- bare molybdenum(110) versus amorphous SiO2, OH coverage 4.1 nm⁻², initial uptake of Mo(CO)6 after the inhibitor HCOOH (100 Pa; a full layer wherever it stays), precursor partial pressure 10 Pa: transition-state theory on rev-vdW-DF2//r2SCAN+rVV10 (no better than guessing on published processes) (remark: this method missed its lab check on sticking probabilities; first steps on ideal surfaces, not a film's selectivity; one patch of a glass that a learned potential made; the slab has a lower form; this approach missed its lab check on selectivity; uptake on SiO2 is rough) log10 of the uptake rate on Mo(110) over that on SiO2 (150 °C) -7.3